Task: estimate the r2SCAN with HSE06 band edges result for Ta on La's site in LaTa3O9 (space group Pnma) (in the growth that favours it most) (remark: further charges may be stable).
Answer: ΔEf(q = -4) with the Fermi energy at the VBM 19.37 eV

Q: What does r2SCAN+rVV10 give for the (11-20) rhombohedral Cd4ZnSe5 surface (space group R3m) (Cd4ZnSe5 termination above Cd4ZnSe5, from the bulk band edges)?
A: The CBM depth below vacuum is 4.9 eV.